Crystal  Symmetry  Theory  Bulk modulus B [GPa]
HfMoSi  Fmmm, orthorhombic  PET-OMAD-S (machine-learned potential)  174
KLuPo2  P63/mmc  GGA-PBEsol  27
Pt<sub>4</sub>TiGa<sub>3</sub>Ge<sub>4</sub>  P-43m, cubic  MACE-MPA-0 (machine-learned potential)  103
Zr<sub>4</sub>RuPd  P4/mmm, tetragonal  GGA-PBEsol  142